{"formula": "vacancy-ordered double perovskite Cs2ZrBr6", "sg": "Fm-3m", "case": "on the lattice of Rb2ZrBr6", "xc": "HSE06+BSE", "binding energy of the lowest direct exciton [eV]": 1.417, "energy of the lowest bright exciton [eV]": 2.769}
{"formula": "wurtsalt ZnZrN2", "sg": "P3m1", "xc": "HSE06+BSE", "binding energy of the lowest direct exciton [eV]": 0.251, "refractive index at 589 nm with excitons": 2.985}